Formula; Space group; System; Method; Remark; Result
a-As2Se3; -; reaction As-Se + H2 → As-H + H-Se of one molecule with one As-Se bond, one bond chosen as representative, 2.45 Å long, coordination 3 Se at the attacked As and 2 As at the leaving Se, angle at that Se 85°; PBE0-D3(BJ) on r2SCAN+rVV10 geometries; "barely checked against measurements; a learned potential made the glass; probably about 0.2 eV too low, to judge by coupled cluster on molecules"; "transition-state energy (relative to the free gas and the empty glass) 1.66 eV; activation barrier (from the molecule's lowest state beside the bond) 1.28 eV"
zinc-blende Si0.5Ge0.5; F-43m, no. 216; P–Sb complex (P_Ge–Sb_Si), an ordered alloy, charge +1, spin 1/2, about C3v symmetry, nucleus: Si with 4 Ge at 2.38 to 2.40 Å, 6.44 Å from the atom with the most spin, mean of 3 alike; PBEsol on HSE06 geometries; "rough, as it's sensitive to the k-mesh; the isotropic part lacks core polarization"; "isotropic ²⁹Si hyperfine coupling a -13.6 MHz; axial ²⁹Si hyperfine coupling b (A∥ = a + 2b) -0.90 MHz"
4H-SiC; P63mc; Ru on Si's site, on the hexagonal site of Si, net spin 1 μB at charge +1 and 0 μB at charge 0; r²SCAN; such energies were too low in their lab check; "vertical emission energy if radiative (electron capture at charge +1) 1.92 eV; vertical photoionization energy (electron release from charge 0) 2.37 eV; vertical emission energy if radiative (hole capture at charge 0) 0.24 eV; vertical photoionization energy (hole release from charge +1) 0.69 eV"
m-phase ZrO2 (P21/c) with a cerium content of 12.5% of all cations; -; film constrained in plane to the (111) net of the polar phase, biaxially strained by +2%, own lowest-energy orientation, alloy modeled by one Zr28Ce4O64 SQS; GGA-PBEsol; not checked against measurements; energy relative to the polar Pca21 film -1.1 meV per formula unit
Si2H6 adsorbed on the (321) face of molybdenum with an existing adlayer of 1.8 acac/nm²; -; 1.67 nm² cell, acac: acetylacetonate; RPBE//rev-vdW-DF2; "the same calculation in rev-vdW-DF2 missed its lab check on clean surfaces; an adsorbed state may be short-lived; only a state on top of the layer, and a chemisorbed one may have been missed; it may split as it lands; the layer has a lower arrangement that the search missed"; adsorption energy (negative if bound) 0.26 eV
alpha-aluminum(III) oxide; R-3c, no. 167; Os incorporated on the Al sublattice (Os_Al), charge +3, spin 1, about C1 symmetry, nucleus: O with 1 Os at 1.84 Å and 3 Al at 1.94 to 2.19 Å, 1.84 Å from the atom with the most spin; HSE; -; net p spin on the atom (in its PAW sphere) 0.083 electrons
Ru3(CO)12/Al(CH3CH(CH2)CH3)3 thermal ALD process for RuAl on Al/Ru-terminated RuAl(110); -; doses: 10 Pa for 2 s then 100 Pa for 10 s, with 5 s purges; a mean-field microkinetic model on optB88-vdW//rev-vdW-DF2 (worse than guessing on published processes); "this model missed its lab check; growth from the precursor alone may be false; the model has no sink for the precursor's carbon, so any that stays limits growth; unlimited, CVD-like growth from an endless supply of gas, off the film's composition, with solid C favoured"; "net Al growth per cycle (100 °C) 0.00 atoms/nm²; net Ru growth per cycle (100 °C) 0.18 atoms/nm²; net Al growth per cycle (200 °C) 22 atoms/nm²; net Ru growth per cycle (200 °C) 13 atoms/nm²; net Al growth per cycle (300 °C) 550 atoms/nm²; net Ru growth per cycle (300 °C) 2900 atoms/nm²"
a-WO3; -; reaction W-O + HF → W-F + H-O of one molecule with one W-O bond, at one 1.71 Å bond picked for a low transition state, with the attacked W bonded to 5 O, and the leaving O to 1 W; PBE0-D3(BJ) on r2SCAN+rVV10 geometries; "a learned potential made the glass; its cells are open ones, with large voids; the attacked bond doesn't fully break"; calculated gap of the cell at Γ (in the product) 4.41 eV
BH3(ads) on Ir(111) at a preadsorbed hfac coverage of 1.9 nm⁻²; -; 1.61 nm² cell, hfac: hexafluoroacetylacetonate; rev-vdW-DF2; this method missed its lab check on clean surfaces; adsorption energy (negative if bound) -2.71 eV
gaseous SiOCl(OH); -; name: chloro(hydroxo)oxosilicon; binary-encounter-Bethe (BEB) theory on G0W0 levels//ωB97X-D3(BJ); not checked against measurements; electron energy at the peak of the ionization cross section 82 eV
OsSi (osmium monosilicide); Pm-3m, no. 221; self-supporting film (orientation (110), thickness 2.91 nm), 14-monolayer film, J ∥ [001], 300 K; RPBE on rescaled r2SCAN geometries; not checked against measurements; "ballistic conductance per width 20.6 G₀/nm; ballistic conductance per cross-sectional area 0.542 ×10¹⁵ S/m²; ratio to the bulk's ballistic conductance per area 1.19; ratio to the bulk's conductivity (at the same constant relaxation time) 0.844"
hydrogen-terminated silicon (100)-(2×1) with one hydrogen atom at each end of every dimer; -; "band of the bend of CH bonded to two C (mixed with the C-O stretch of O bonded to C and Ir; the higher in wavenumber of 2 such; 2 modes per cell) at the reacting site after the step Si-H* + Ir(acac)3 → Si-Ir(acac)2* + Hacac, in-plane cell area of 1.2 nm²"; GGA-PBEsol; "not checked against measurements; the product may have lower forms"; infrared intensity (per cell, field normal to the surface) 0.1 km/mol
ferroelectric orthorhombic hafnium(IV) oxide; -; C–H complex (C_O–H_i), charge +3, at a 3-fold site of O, C1 symmetry, local vibrational mode: the 5th highest of 5, mainly a stretch of O-C; r²SCAN; its lab check passed, but had no case like this; "harmonic wavenumber 883 cm-1; harmonic wavenumber (D in place of the defect's H) 867 cm-1; harmonic wavenumber (¹³C in place of ¹²C at the defect's C) 862 cm-1; harmonic wavenumber (¹⁸O in place of ¹⁶O at an O 1.46 Å from the defect's C) 870 cm-1"
cubic aluminum monophosphide; -; Fe incorporated on the Al sublattice (Fe_Al), charge state 0, 5 unpaired spins; PBEsol (partly with r2SCAN force constants) + T-matrix and Boltzmann transport; "the same calculation in r2SCAN missed its lab check; leaves out scattering by the defect's spin or reorientation"; "threshold defect concentration (lowering the lattice thermal conductivity at 300 K by 10%) 1.5e+19 cm⁻³; threshold defect concentration (lowering the lattice thermal conductivity at 300 K by 50%) 2.4e+20 cm⁻³"
oxygen vacancy with incorporated chlorine near the interface between amorphous HfO2 and the amorphous SiO2 beneath it; -; distance from interface 1 into the amorphous HfO2: 0.3 Å; TASK; "one site in one model; a metastable level in HSE06; the same calculation in HSE06 missed its lab check"; "transition level above valence band of amorphous HfO2 (+1/0) 4.72 eV; transition level above valence band of amorphous HfO2 (0/-1) 2.14 eV"
reactant-side complex (gas-phase protolysis, Mo(NH2)Cl3 + NH3 → Mo(NH2)2Cl2 + HCl); -; triplet multiplicity; PBE0-D3(BJ)//ωB97X-D3(BJ); not checked against measurements; enthalpy at 298 K relative to the separated reactants -117.9 kJ/mol
amorphous indium-zinc oxide (2:1 In:Zn); -; O atom (neighbours In at 2.07 Å (which has 6 O), In at 2.09 Å (5 O), In at 2.11 Å (6 O)), defect-free, melt-quenched sample 2, broadened by 1 eV, energy scale aligned to the experimental peak of ZnO; r2SCAN with a full core hole; "not checked against measurements; a learned potential made the glass"; "peak cross-section of the O K-edge absorption (1st of 3 peaks) 0.85 Mb; peak cross-section of the O K-edge absorption (2nd of 3 peaks) 0.73 Mb; peak cross-section of the O K-edge absorption (3rd of 3 peaks) 0.72 Mb"
monoclinic gallium sesquioxide; -; Li–Zn complex (Li_Ga–Zn_Ga), lowest-energy structure taken separately for each charge; HSE; not checked against measurements; "relaxation volume (charge -1, Fermi level at the valence band top) 7.4 Å³; relaxation volume (charge -1, Fermi level at the conduction band bottom) 0.0 Å³; slope of the formation energy with tensile biaxial strain in the (001) plane (charge -1, Fermi level at the valence band top) -196 meV/%; slope of the formation energy with tensile strain under uniaxial stress along [100] (charge -1, Fermi level at the valence band top) -118 meV/%"
wurtzite gallium mononitride; P6_3mc, no. 186; Mg–vacancy complex (Mg_Ga–V_N), spin magnetic moments of 1 and 0 μB in charge states +1 and 0, respectively; r²SCAN; "one charge is never the lowest (negative U); such values missed their lab check"; "effective phonon energy (charge +1, along the +1/0 configuration coordinate) 20 meV; relaxation energy (charge 0, from the geometry of charge +1) 0.88 eV; Huang Rhys factor (charge 0, from the geometry of charge +1) 32; effective phonon energy (charge 0, along the +1/0 configuration coordinate) 24 meV; emission width at 0 K (electron capture at charge +1) 0.41 eV"
5-coordinated surface site of CrF3 (01-12); -; reaction Cr* + 3 F* + 3 Hhfac(g) → Cr vacancy + Cr(hfac)3(g) + 3 HF(g) at a top Cr atom (originally bonded to 5 F), surface area of 1.27 nm² per cell; rev-vdW-DF2//r2SCAN+rVV10; "r2SCAN+rVV10 missed its lab check on which materials etch; includes a rearrangement of the surface; its electronic state is in doubt"; overall reaction energy per atom removed 2.56 eV
amorphous In-Ga-Zn oxide (In:Ga:Zn = 2:1:3); -; "O atom (bonded to 2 In and 2 Zn; 2.52 Å from the defect) at an O vacancy holding two H (charge 0; as two H on metals; the missing O was bonded to 3 In and 1 Zn; nearest metals In at 2.0 Å, Zn at 2.3 Å, In at 2.5 Å, In at 2.5 Å and Zn at 2.6 Å)"; LAK on r2SCAN geometries; "such values missed their lab check; a learned potential made the glass"; quadrupole coupling C_Q of ¹⁷O -1.95 MHz
orthorhombic antipolar Hf0.75Zr0.25O2 (space group No. 61, Pbca) containing strontium on 3.12% of its cation sites and charge-balancing oxygen vacancies on 1.56% of its O sites; -; unstressed, disorder represented by a single Hf23Zr8SrO63 quasirandom cell; r2SCAN+rVV10; not checked against measurements; "shortest edge of the pseudocubic cell 5.006 Å; middle edge of the pseudocubic cell 5.084 Å; longest edge of the pseudocubic cell 5.245 Å"
clean C54 TiSi2(001) surface; -; "surface Ti atom (bonded to 8 Si, and to Br and Ti of the adsorbate; level with the adsorbate-free surface's top heavy atom; one of 2 alike) beside intact adsorbed TiBr4, coverage 0.64 × 10¹⁴ cm⁻²"; r2SCAN ΔSCF on r2SCAN+rVV10 geometries; "its lab check passed, but had no case like this; the thin slab distorts; the surface is metastable, as it has a lower form; partly dissociated, with a bond stretched by over 18%; its calibration, in a metal, may not carry over"; core-level Ti 2p3/2 binding energy (from the Fermi level, calibrated to one measured line) 453.96 eV
a-In2O3; -; reaction In-O + NH3 → In-NH2 + H-O of one molecule with one In-O bond, one reaction site selected for a low transition state, bond length 2.1 Å, 5 O on the attacked In, 4 In on the leaving O, angles to that bond at O of 109°, 122° and 123°; r2SCAN+rVV10; "a learned potential made the glass; leaves out any barrier to the bond's final parting"; calculated gap of the cell at Γ (at the transition state) 1.20 eV